First-principles data

Calculations on a Zn atom (bonded to 5 O; 2.80 Å from the defect) at interstitial H (charge +1; as a hydroxyl; nearest metals Ga at 2.5 Å, Ga at 2.6 Å, Ga at 2.7 Å, In at 2.8 Å and Zn at 2.8 Å) in a-InGaZnO4 obtained at a quenching rate of 270 K ps⁻¹ with LAK on r2SCAN geometries (remark: such values missed their lab check; a learned potential made the glass) yield a ⁶⁷Zn quadrupolar coupling constant C_Q of 18.4 MHz.

Calculations on a Zn atom (bonded to 4 O; 3.33 Å from the defect) at an O vacancy (charge 0; the missing O was bonded to 3 In; nearest metals In at 1.3 Å, In at 2.2 Å, In at 3.0 Å, Zn at 3.3 Å and In at 3.3 Å) in a-In–Ga–Zn–O with cation ratio In:Ga:Zn = 5:1:6 with r2SCAN (remark: such values missed their lab check; a learned potential made the glass; includes a lasting rearrangement of the glass) yield a ⁶⁷Zn quadrupolar coupling constant C_Q of 25.2 MHz and an EFG asymmetry parameter η of 0.46.